Relaxed structures from a DFT study of Ga on Hf's site near the interface of amorphous HfO2 on amorphous InGaZn4O7

They can include metastable forms and reference structures, such as a clean host or a free molecule. Learned potentials proposed many of the starting structures, and made any amorphous part.

A periodic cell (Ga12Hf39In11O157Zn44, net moment 1 μB), relaxed in r2SCAN:
263
Lattice="11 0 0 0 11 0 0 0 26.5684" pbc="T T T"
O 4.402 8.566 0.179
O 10.957 7.084 0.548
O 2.963 6.44 0.661
In 1.439 2.485 0.831
O 9.73 9.469 0.829
O 6.777 8.934 0.938
Zn 0.18 10.748 1.043
Zn 7.352 7.072 1.125
O 6.18 5.517 1.298
Zn 5.895 1.765 1.44
O 1.28 4.448 1.483
Zn 2.87 8.333 1.487
O 1.876 9.934 1.493
O 5.163 10.952 1.511
In 8.006 10.478 1.583
O 10.844 1.545 2.004
Zn 4.444 6 1.988
Zn 3.322 0.046 2.172
Zn 10.176 7.908 2.182
O 7.808 1.429 2.252
O 2.611 1.848 2.465
O 5.372 3.235 2.541
Zn 5.55 9.117 2.545
O 8.883 4.118 2.692
Zn 6.907 4.347 2.711
Ga 9.292 2.355 2.767
O 8.433 7.257 2.77
O 4.242 7.783 2.895
Zn 1.462 5.179 3.219
O 3.446 5.413 3.609
O 0.119 6.53 3.642
O 7.046 9.976 3.582
Zn 0.976 1.85 3.708
In 3.722 3.215 3.728
O 10.261 9.197 3.895
O 3.987 10.6 4.023
In 9.023 5.734 4.129
Zn 5.782 0.264 4.387
O 1.707 3.532 4.436
O 9.961 1.895 4.505
Zn 8.229 8.771 4.527
O 7.06 4.918 4.616
Ga 3.591 7.033 4.64
O 2.19 8.385 4.558
Zn 10.165 10.959 4.731
Ga 0.407 7.98 4.762
O 5.029 2.103 5.025
O 1.263 0.326 5.104
Ga 2.729 10.054 5.183
Zn 6.362 3.407 5.517
O 8.277 7.231 5.67
O 5.042 7.417 5.707
Zn 1.05 4.729 5.907
O 10.046 5.004 5.86
Zn 9.565 3.108 6.104
Zn 6.521 6.187 6.108
O 8.882 10.393 6.077
O 2.392 6.137 6.226
O 5.993 10.893 6.377
Ga 1.169 1.406 6.646
O 0.103 7.985 6.572
O 7.773 2.455 6.706
Zn 5.339 9.025 6.734
Zn 4.658 1.361 6.765
Ga 7.694 0.538 6.911
O 0.466 3.061 6.927
O 5.342 4.556 6.896
O 3.263 9.527 6.907
In 9.464 6.636 7.34
O 2.837 1.175 7.397
Zn 10.221 9.62 7.396
Zn 3.7 5.367 7.496
Zn 1.963 7.737 7.576
O 0.034 0.398 7.697
O 7.621 5.581 7.957
O 6.327 8.403 8.317
O 5.192 2.107 8.492
In 6.565 3.73 8.464
Ga 2.631 10.529 8.488
O 7.698 0.335 8.717
Zn 0.641 3.97 8.724
O 10.713 5.669 8.737
O 9.383 8.462 8.745
O 3.458 6.983 8.816
O 1.38 9.198 8.848
O 2.601 4.244 8.897
Zn 3.281 2.444 9.226
Ga 0.184 1.001 9.449
Zn 4.617 8.43 9.44
Zn 5.738 0.615 9.547
In 6.74 6.565 9.58
O 4.162 10.325 9.613
O 2.002 0.86 9.828
O 10.668 2.693 9.804
In 7.716 9.449 9.798
O 5.341 5.009 10.049
O 7.343 3.192 10.448
In 10.899 9.084 10.39
O 10.038 0.028 10.455
Zn 8.287 1.407 10.49
In 3.272 5.628 10.472
Ga 10.294 6.014 10.476
O 8.43 6.213 10.828
O 6.096 8.156 10.812
O 6.833 0.117 11.035
O 4.002 2.227 11.064
O 0.543 7.221 11.085
Zn 5.53 3.453 11.391
In 3.31 0.091 11.534
O 8.979 8.95 11.473
Zn 8.385 4.401 11.661
O 10.397 4.622 11.713
Zn 10.701 2.685 11.759
O 3.712 7.147 11.953
O 1.572 9.934 12.001
O 2.271 4.727 12.107
Zn 2.031 8.068 12.203
O 9.049 1.689 12.371
Zn 2.659 2.781 12.459
Zn 8.269 7.498 12.511
Ga 5.22 8.088 12.51
Zn 9.203 10.625 12.532
O 4.733 9.87 12.686
Zn 6.307 0.102 12.886
O 0.93 1.97 13.048
Zn 0.396 5.605 13.133
O 5.043 4.118 13.205
O 3.671 1.082 13.435
O 6.542 7.149 13.354
O 8.121 4.324 13.601
Zn 3.341 5.134 13.698
O 9.626 6.695 13.664
O 6.535 1.865 13.808
O 1.42 7.236 13.845
O 7.655 10.065 13.751
Zn 0.997 10.938 13.764
Ga 8.299 2.479 13.893
Zn 6.409 5.272 13.908
O 10.255 10.016 14.108
Zn 10.707 8.172 14.359
O 2.802 3.291 14.539
Hf 4.736 2.358 14.649
Zn 4.103 10.365 14.602
O 10.884 4.623 14.824
O 4.512 8.259 14.843
Hf 0.816 2.801 15.006
O 2.251 9.841 14.983
O 9.625 2.196 15.171
Hf 9.155 5.657 15.414
O 3.116 5.843 15.494
Hf 2.587 7.803 15.466
Hf 8.471 9.885 15.517
O 0.935 0.935 15.684
O 7.004 6.057 15.684
Ga 5.985 7.632 15.804
O 4.852 0.723 15.948
O 9.05 7.884 15.918
O 5.054 3.816 16.062
O 0.693 8.157 16.247
O 7.704 0.628 16.325
O 8.178 4.042 16.33
O 6.652 9.265 16.435
O 10.087 10.11 16.839
O 1.672 3.34 16.862
Hf 1.25 10.326 16.859
Hf 3.291 4.542 17.025
Hf 8.803 2.215 17.07
O 5.181 6.679 17.262
O 2.885 8.747 17.315
Hf 6.513 4.746 17.416
O 9.931 5.892 17.36
Hf 6.025 0.009 17.47
Hf 10.29 7.862 17.641
O 2.039 0.645 18.115
O 10.207 0.915 18.117
O 10.197 3.327 18.221
O 7.257 2.862 18.272
O 2.759 6.043 18.302
Hf 0.973 2.232 18.514
O 4.785 4.23 18.491
Hf 4.064 7.706 18.545
O 0.316 9.403 18.741
O 4.941 9.724 18.709
O 7.597 5.798 18.808
O 8.719 8.543 18.796
O 7.562 0.196 18.856
O 5.157 1.417 19.101
Hf 9.428 4.974 19.249
O 2.288 3.651 19.322
O 0.398 6.923 19.426
Hf 9.397 10.461 19.484
O 5.635 7.358 19.893
Hf 4.204 3.139 20.076
Hf 1.819 5.522 20.132
Hf 7.208 1.887 20.184
Hf 7.656 7.633 20.257
Hf 4.411 10.853 20.334
O 8.568 3.563 20.449
O 2.923 7.5 20.432
Hf 1.104 8.687 20.426
O 0.632 1.89 20.515
O 2.467 10.199 20.456
O 9.009 1.05 20.698
O 10.919 4.615 20.712
O 8.994 6.348 20.922
O 3.389 1.512 21.103
O 5.92 3.291 21.09
O 10.932 10.284 21.067
O 3.603 4.934 21.172
O 8.466 9.407 21.162
O 6.185 0.411 21.299
Hf 10.004 2.617 21.569
Hf 4.764 7.339 21.723
Hf 1.637 0.592 21.786
O 4.699 9.409 21.812
O 10.954 7.928 22.105
O 6.739 7.993 22.183
O 1.438 5.93 22.274
Hf 10.224 5.833 22.472
O 5.819 5.818 22.64
O 7.923 2.424 22.685
Hf 9.855 9.777 22.796
Hf 6.474 10.06 22.755
O 10.879 1.102 22.912
Hf 6.615 3.975 22.933
O 1.768 9.624 22.945
O 1.825 3.276 22.977
O 10.347 3.865 23.176
Hf 3.054 4.689 23.152
O 3.556 7.188 23.343
O 8.319 5.424 23.433
Hf 1.52 7.651 23.518
O 8.261 10.806 23.497
O 4.686 3.436 23.615
O 2.362 0.959 23.742
O 8.841 8.201 23.785
Hf 7.125 7.021 24.091
O 5.736 0.517 24.164
Hf 0.607 2.418 24.441
O 10.95 6.635 24.497
O 5.972 8.798 24.513
Hf 7.811 1.438 24.648
O 10.848 9.559 24.651
Hf 4.081 1.85 24.837
O 7.231 3.514 24.949
Zn 9.193 4.06 24.892
O 2.462 5.648 24.869
Hf 1.873 10.388 24.966
O 9.595 2.014 25.081
O 5.599 6.049 25.241
O 2.189 8.379 25.295
Hf 3.935 7.129 25.491
O 2.443 2.841 25.596
Hf 9.85 8.058 25.648
O 0.035 4.026 25.737
O 3.69 10.975 25.721
O 8.183 6.969 25.912
O 0.844 0.817 26.019
Hf 5.563 10.116 26.094
O 7.312 0.288 26.272
O 5.177 2.529 26.333
Zn 5.948 4.35 26.254
Hf 1.102 5.607 26.417

A periodic cell (Ga12Hf39In11O157Zn44, charge -1), relaxed in r2SCAN:
263
Lattice="11 0 0 0 11 0 0 0 26.5684" pbc="T T T"
O 4.393 8.54 0.149
O 10.941 7.071 0.556
O 2.925 6.438 0.689
In 1.453 2.48 0.814
O 6.767 8.917 0.934
O 9.719 9.452 0.873
Zn 0.156 10.74 1.044
Zn 7.342 7.059 1.112
O 6.169 5.501 1.315
Zn 5.901 1.734 1.423
O 1.266 4.433 1.475
Zn 2.862 8.322 1.47
O 1.859 9.914 1.492
O 5.159 10.924 1.51
In 7.992 10.462 1.586
O 10.851 1.538 2.013
Zn 4.433 5.997 1.982
Zn 3.319 0.029 2.137
Zn 10.167 7.9 2.177
O 7.809 1.405 2.285
O 2.622 1.834 2.447
Zn 5.532 9.113 2.524
O 5.409 3.185 2.575
O 8.89 4.098 2.688
Zn 6.915 4.329 2.707
Ga 9.296 2.333 2.767
O 8.425 7.234 2.781
O 4.236 7.771 2.901
Zn 1.482 5.16 3.202
O 3.461 5.383 3.605
O 7.039 9.946 3.587
Zn 0.986 1.823 3.689
In 3.737 3.18 3.724
O 0.125 6.5 3.652
O 10.255 9.167 3.912
O 3.985 10.59 4.003
In 9.036 5.703 4.12
Zn 5.782 0.216 4.41
O 1.719 3.499 4.427
O 9.959 1.873 4.511
Zn 8.216 8.709 4.476
O 7.075 4.888 4.623
Ga 3.595 7.01 4.637
O 2.191 8.365 4.567
Zn 10.151 10.937 4.725
Ga 0.409 7.955 4.767
O 5.037 2.061 5.04
O 1.266 0.3 5.084
Ga 2.74 10.039 5.166
Zn 6.373 3.366 5.496
O 8.274 7.208 5.67
O 5.037 7.383 5.736
Zn 1.047 4.701 5.879
O 10.042 4.973 5.858
Zn 9.565 3.074 6.1
Zn 6.52 6.155 6.096
O 8.89 10.387 6.097
O 2.386 6.107 6.179
O 5.998 10.843 6.408
Ga 1.191 1.383 6.618
O 0.106 7.962 6.581
O 7.773 2.431 6.72
Zn 4.694 1.333 6.789
Zn 5.306 8.966 6.841
Ga 7.69 0.512 6.925
O 0.476 3.033 6.913
O 5.332 4.502 6.879
O 3.283 9.512 6.888
In 9.457 6.611 7.326
O 2.859 1.152 7.367
Zn 3.715 5.373 7.449
Zn 10.224 9.609 7.383
Zn 2.004 7.738 7.537
O 0.057 0.388 7.684
O 7.593 5.592 7.965
O 5.221 2.06 8.534
In 6.546 3.728 8.458
O 6.246 8.399 8.466
Ga 2.692 10.524 8.474
O 7.709 0.314 8.738
Zn 0.638 3.939 8.696
O 10.668 5.606 8.713
O 3.466 6.945 8.72
O 9.388 8.448 8.75
O 1.429 9.205 8.812
O 2.59 4.211 8.895
Zn 3.331 2.443 9.237
Ga 0.253 1.013 9.418
Zn 5.786 0.558 9.6
In 6.733 6.557 9.616
O 4.204 10.311 9.621
Zn 4.555 8.361 9.712
O 2.062 0.886 9.805
O 10.66 2.675 9.807
In 7.732 9.409 9.85
O 5.327 5.002 10.041
In 10.952 9.039 10.316
Zn 8.29 1.463 10.407
O 7.355 3.222 10.43
In 3.243 5.635 10.408
O 10.112 10.993 10.379
Ga 10.306 5.996 10.451
O 8.462 6.195 10.852
O 0.604 7.18 10.965
O 6.315 8.084 11.005
O 6.968 0.093 11.089
O 4.052 2.249 11.095
Zn 5.557 3.506 11.425
In 3.361 0.11 11.535
O 3.775 7.452 11.469
O 9.055 8.963 11.52
Zn 8.419 4.384 11.663
O 10.449 4.637 11.719
Zn 10.75 2.706 11.77
O 1.602 9.951 11.924
Zn 2.066 8.086 12.117
O 2.405 4.82 12.172
O 9.063 1.72 12.304
Zn 9.461 10.752 12.253
Zn 2.707 2.807 12.425
Zn 8.244 7.499 12.488
Ga 5.157 8.099 12.634
O 4.828 9.937 12.575
Zn 6.48 10.904 12.949
O 0.994 1.973 13.006
Zn 0.522 5.543 13.096
O 5.157 4.169 13.237
O 3.608 1.002 13.489
O 6.574 7.221 13.539
O 8.135 4.246 13.581
Zn 1.137 0.01 13.694
O 1.353 7.224 13.671
O 6.521 1.733 13.783
Zn 3.48 5.074 13.844
O 9.53 6.719 13.809
Ga 8.243 2.416 13.868
O 10.309 10.119 13.865
Zn 6.438 5.285 14.098
O 7.328 9.729 14.239
O 4.205 8.138 14.326
Zn 10.669 8.216 14.264
O 2.931 3.239 14.43
Zn 4.06 10.266 14.529
Hf 4.781 2.243 14.72
O 10.898 4.388 14.679
O 2.167 9.853 14.951
Hf 1.097 2.805 15.06
O 9.327 1.662 15.157
Hf 9.223 5.392 15.347
Hf 2.515 7.739 15.334
Hf 8.867 10.474 15.344
Ga 6.908 8.028 15.373
O 2.942 5.778 15.556
O 0.928 0.976 15.688
O 7.221 6.088 15.723
O 4.803 0.623 15.973
O 8.675 8.413 15.955
O 5.094 3.713 16.073
O 0.59 8.015 16.066
O 8.165 3.858 16.221
O 7.592 0.509 16.543
O 10.255 10.104 16.705
O 5.929 8.889 16.776
O 1.838 3.37 16.867
Hf 1.318 10.308 16.861
O 5.105 6.19 17.136
O 2.93 8.688 17.138
Hf 8.769 2.161 17.206
O 9.805 6.057 17.161
Hf 3.409 4.727 17.288
Hf 6.556 4.709 17.39
Hf 10.119 8.053 17.439
Hf 5.905 10.969 17.585
O 10.253 3.542 18.048
O 1.972 0.694 18.113
Hf 4.53 7.837 18.051
O 10.122 1.073 18.335
O 7.255 2.812 18.318
Hf 0.912 2.292 18.515
O 2.929 6.239 18.538
O 4.892 4.122 18.58
O 0.388 9.321 18.611
O 7.658 5.794 18.781
O 8.744 8.607 18.894
O 4.827 9.773 18.859
O 7.465 0.167 19.002
O 5.102 1.389 19.17
Hf 9.553 5.104 19.211
O 2.305 3.747 19.3
O 0.269 6.78 19.395
Hf 9.346 10.565 19.531
O 5.59 7.363 19.808
Hf 4.171 3.126 20.137
Hf 1.798 5.588 20.213
Hf 7.186 1.901 20.272
Hf 7.635 7.618 20.272
O 8.633 3.567 20.371
Hf 1.034 8.678 20.374
O 0.619 1.927 20.519
O 2.393 10.211 20.516
Hf 4.357 10.845 20.475
O 8.952 1.042 20.839
O 10.906 4.603 20.766
O 2.623 7.482 20.906
O 8.948 6.346 20.975
O 10.855 10.256 21.026
O 5.893 3.293 21.138
O 3.349 1.526 21.179
O 3.589 4.931 21.261
O 8.332 9.44 21.273
O 6.134 0.429 21.404
Hf 9.987 2.668 21.566
Hf 4.682 7.245 21.657
Hf 1.581 0.622 21.814
O 4.697 9.337 21.838
O 10.941 7.89 22.072
O 6.692 7.901 22.153
O 1.367 5.783 22.4
Hf 10.184 5.834 22.526
O 5.798 5.783 22.634
O 7.884 2.45 22.693
Hf 6.569 9.957 22.686
Hf 9.875 9.775 22.827
O 10.834 1.057 22.934
O 1.741 3.134 22.921
Hf 6.551 3.962 22.99
O 1.608 9.652 22.978
O 10.304 3.845 23.217
Hf 2.949 4.56 23.197
O 3.621 7.158 23.398
Hf 1.599 7.628 23.385
O 8.291 5.388 23.496
O 4.633 3.383 23.637
O 8.267 10.778 23.555
O 2.36 0.897 23.773
O 8.856 8.146 23.753
Hf 7.099 6.998 24.087
O 5.723 0.515 24.227
Hf 0.537 2.378 24.462
O 10.995 6.664 24.491
O 6.058 8.813 24.503
Hf 7.769 1.407 24.648
O 10.754 9.63 24.739
Hf 4.064 1.781 24.85
Zn 9.14 4.034 24.919
O 2.49 5.568 24.913
O 7.175 3.473 24.996
Hf 1.821 10.347 24.985
O 9.551 1.999 25.119
O 2.16 8.332 25.231
O 5.6 6.03 25.258
O 2.396 2.835 25.544
Hf 3.908 7.076 25.495
Hf 9.857 8.034 25.628
O 10.995 4.024 25.748
O 3.655 10.931 25.756
O 8.177 6.968 25.913
O 0.827 0.814 26.049
Hf 5.558 10.1 26.063
O 7.28 0.31 26.314
Zn 5.897 4.32 26.277
O 5.08 2.529 26.384
Hf 1.076 5.597 26.4

A periodic cell (Ga12Hf39In11O157Zn44, charge +1), relaxed in r2SCAN:
263
Lattice="11 0 0 0 11 0 0 0 26.5684" pbc="T T T"
O 4.403 8.553 0.128
O 10.943 7.081 0.542
O 2.942 6.43 0.669
In 1.48 2.489 0.825
O 6.771 8.933 0.936
O 9.726 9.466 0.858
Zn 7.351 7.077 1.122
Zn 0.154 10.763 1.055
O 6.181 5.52 1.303
Zn 5.9 1.756 1.446
O 1.887 9.943 1.39
O 1.268 4.442 1.469
Zn 2.876 8.335 1.458
O 5.17 10.943 1.508
In 7.998 10.477 1.59
O 10.862 1.551 2.009
Zn 4.443 5.996 1.985
Zn 3.325 0.035 2.14
Zn 10.171 7.904 2.178
O 7.813 1.425 2.27
O 2.629 1.84 2.457
Zn 5.544 9.119 2.537
O 5.392 3.229 2.554
O 8.896 4.115 2.681
Zn 6.923 4.345 2.701
Ga 9.303 2.351 2.761
O 8.428 7.251 2.782
O 4.233 7.784 2.878
Zn 1.473 5.168 3.205
O 3.454 5.405 3.604
O 0.123 6.512 3.642
O 7.043 9.96 3.585
Zn 0.987 1.841 3.703
In 3.736 3.204 3.726
O 10.268 9.179 3.893
O 3.981 10.593 4.003
In 9.04 5.715 4.122
Zn 5.779 0.229 4.398
O 1.72 3.518 4.429
O 9.965 1.886 4.503
Zn 8.224 8.724 4.486
O 7.079 4.902 4.615
Ga 3.598 7.03 4.625
O 2.193 8.374 4.558
Zn 10.163 10.948 4.7
Ga 0.411 7.963 4.761
O 5.042 2.078 5.022
O 1.265 0.31 5.098
Ga 2.736 10.045 5.173
Zn 6.374 3.385 5.488
O 8.276 7.213 5.675
O 5.04 7.404 5.714
Zn 1.058 4.705 5.895
O 10.055 4.984 5.862
Zn 9.571 3.087 6.094
Zn 6.522 6.174 6.083
O 8.892 10.393 6.062
O 2.39 6.118 6.21
O 5.995 10.862 6.401
Ga 1.176 1.377 6.644
O 0.107 7.969 6.573
O 7.774 2.444 6.71
Zn 4.668 1.345 6.757
Zn 5.322 8.984 6.805
Ga 7.7 0.525 6.889
O 0.471 3.032 6.928
O 5.352 4.538 6.882
O 3.276 9.511 6.896
In 9.472 6.606 7.325
O 2.852 1.153 7.385
Zn 10.204 9.607 7.354
Zn 3.72 5.37 7.464
Zn 2.002 7.726 7.54
O 0.067 0.358 7.717
O 7.63 5.571 7.989
In 6.573 3.717 8.436
O 6.284 8.382 8.414
O 5.209 2.084 8.497
Ga 2.671 10.506 8.48
O 7.748 0.306 8.7
Zn 0.635 3.943 8.712
O 10.681 5.625 8.749
O 9.392 8.446 8.732
O 3.482 6.944 8.769
O 1.444 9.16 8.85
O 2.594 4.218 8.913
Zn 3.31 2.43 9.211
Zn 5.792 0.553 9.474
Ga 0.237 0.985 9.455
In 6.753 6.54 9.614
Zn 4.581 8.353 9.632
O 4.21 10.293 9.613
O 2.054 0.86 9.816
O 10.671 2.664 9.823
In 7.723 9.403 9.804
O 5.344 4.997 10.075
In 10.92 9.026 10.302
Zn 8.301 1.419 10.404
O 7.348 3.184 10.424
In 3.274 5.613 10.435
Ga 10.287 5.997 10.481
O 10.097 10.986 10.453
O 8.441 6.188 10.907
O 6.228 8.103 10.937
O 6.885 0.098 11
O 4.025 2.246 11.081
O 0.552 7.189 11.067
Zn 5.543 3.468 11.404
In 3.407 0.096 11.501
O 9.03 8.892 11.47
Zn 8.432 4.333 11.605
O 3.747 7.357 11.632
O 10.446 4.629 11.747
Zn 10.731 2.676 11.777
O 1.687 9.936 11.926
Zn 2.032 8.065 12.136
O 2.363 4.791 12.184
O 9.042 1.729 12.312
Zn 9.303 10.639 12.331
Zn 2.683 2.78 12.421
Zn 8.271 7.512 12.566
Ga 5.202 8.073 12.571
O 4.819 9.882 12.709
Zn 6.36 0.091 12.837
O 0.979 1.924 13.026
Zn 0.589 5.529 13.078
O 5.098 4.152 13.249
O 3.658 1.031 13.454
O 6.547 7.209 13.527
O 8.171 4.282 13.565
Zn 1.233 10.937 13.632
O 7.779 10.194 13.75
O 6.487 1.849 13.771
Ga 8.236 2.45 13.843
O 1.364 7.243 13.77
Zn 3.416 5.043 13.851
Zn 6.486 5.251 13.943
O 10.465 10.118 13.903
O 9.474 6.808 13.98
Zn 10.682 8.244 14.37
O 2.84 3.204 14.464
O 4.415 8.059 14.628
Zn 4.131 10.324 14.572
Hf 4.738 2.299 14.71
O 10.902 4.387 14.666
Hf 0.969 2.701 15.025
O 2.291 9.843 14.963
O 9.433 1.792 15.139
Hf 8.938 10.716 15.194
Hf 9.223 5.341 15.342
Hf 2.522 7.76 15.399
O 2.898 5.784 15.562
Ga 6.006 7.533 15.581
O 7.184 6.029 15.701
O 0.843 0.856 15.751
O 4.799 0.659 15.979
O 4.991 3.772 16.101
O 9.021 8.759 16.11
O 8.118 3.816 16.233
O 0.639 8.194 16.194
O 7.536 0.613 16.38
O 1.743 3.34 16.827
O 5.948 8.941 16.837
O 9.738 9.833 16.905
Hf 1.47 10.325 16.942
O 5.137 6.418 17.012
Hf 3.325 4.657 17.23
O 9.838 5.993 17.167
O 2.95 8.78 17.21
Hf 8.705 2.135 17.272
Hf 6.535 4.718 17.39
Hf 5.933 10.938 17.532
Hf 10.362 7.859 17.719
O 2.143 0.734 18.113
O 10.235 0.927 18.125
O 10.187 3.44 18.126
Hf 4.44 7.847 18.23
O 7.272 2.935 18.392
Hf 0.927 2.263 18.477
O 2.946 6.251 18.458
O 4.869 4.259 18.555
O 0.446 9.474 18.632
O 7.611 5.814 18.759
O 7.562 0.28 18.851
O 8.844 8.533 18.934
O 4.848 9.809 18.891
O 5.152 1.444 19.174
O 2.32 3.785 19.206
Hf 9.413 4.981 19.264
O 0.381 6.956 19.333
Hf 9.391 10.543 19.472
O 5.612 7.366 19.844
Hf 4.196 3.168 20.101
Hf 1.833 5.611 20.189
Hf 7.188 1.92 20.319
Hf 7.653 7.644 20.3
Hf 1.112 8.765 20.425
O 0.65 1.951 20.477
O 8.596 3.614 20.477
O 2.434 10.29 20.536
Hf 4.394 10.916 20.482
O 9.019 1.106 20.708
O 10.934 4.668 20.686
O 2.732 7.524 20.771
O 8.971 6.355 20.944
O 10.867 10.3 21.026
O 5.896 3.349 21.116
O 3.378 1.597 21.181
O 3.553 4.912 21.234
O 8.337 9.481 21.224
O 6.187 0.446 21.38
Hf 10.043 2.669 21.571
Hf 4.703 7.317 21.705
Hf 1.616 0.686 21.842
O 4.724 9.396 21.847
O 10.976 7.917 22.049
O 6.72 7.937 22.172
O 1.393 5.835 22.354
Hf 10.186 5.874 22.532
O 5.784 5.814 22.63
O 7.85 2.431 22.651
Hf 6.584 9.987 22.714
Hf 9.894 9.786 22.822
O 10.834 1.113 22.902
O 1.714 3.129 22.889
Hf 6.557 3.993 22.981
O 1.636 9.662 22.97
O 10.304 3.895 23.181
Hf 2.928 4.553 23.181
O 3.608 7.233 23.399
Hf 1.579 7.644 23.441
O 8.286 5.416 23.47
O 8.297 10.807 23.532
O 4.631 3.409 23.62
O 8.88 8.16 23.73
O 2.36 0.918 23.788
Hf 7.111 7.021 24.103
O 5.743 0.532 24.197
Hf 0.541 2.394 24.484
O 10.974 6.674 24.474
O 6.087 8.841 24.503
Hf 7.769 1.425 24.645
O 10.775 9.645 24.718
Hf 4.086 1.809 24.853
Zn 9.149 4.062 24.907
O 2.46 5.609 24.863
O 7.192 3.496 24.969
Hf 1.846 10.365 25.019
O 9.559 2.026 25.088
O 5.607 6.044 25.247
O 2.142 8.344 25.27
O 2.412 2.872 25.536
Hf 3.915 7.083 25.496
Hf 9.861 8.067 25.64
O 0.001 4.047 25.721
O 3.681 10.959 25.747
O 8.185 6.999 25.909
O 0.831 0.844 26.04
Hf 5.574 10.115 26.077
O 7.308 0.308 26.293
Zn 5.922 4.339 26.279
O 5.12 2.538 26.369
Hf 1.086 5.608 26.405
